First-principles data

RhCd (space group P213) was studied in HSE06, where its calculated bandgap energy equals 0.00 eV. CsRhTe2 (space group #166) was studied in PET-OMat-S (machine-learned potential), where its bulk elastic modulus equals 41 GPa. Within HSE06, HfZrAg10 (space group #139) is found to have a ΔEf of 0.04 eV per atom. Hf2ZrS4Te2 (space group #156) was studied in rVV10, where its lowest q = 0 optical phonon frequency ν_opt (minus sign if imaginary) equals 18.21 cm⁻¹.